Calculated properties

compound, space group, system, method, length of the most stretched Si–C bond at 12.5% tensile strain [Å], length of the most stretched Si–C bond at 15% tensile strain [Å], length of the most stretched Si–C bond at 16.2% tensile strain [Å], length of the most stretched Si–C bond at 17.5% tensile strain [Å]
SiC, P63mc, "wurtzite structure, in tension along [0001], other stresses relaxed", r2SCAN, 2.155, 2.239, 2.285, 2.335